Simulation summary

With r²SCAN, we obtain for Pt5Au3Ag2 [P1] (remark: doubtful: it includes the strain energy of another functional's geometry) a mixing energy relative to Au4Ag and Pt4Ag in the C2/m structure of 33.59 meV per atom.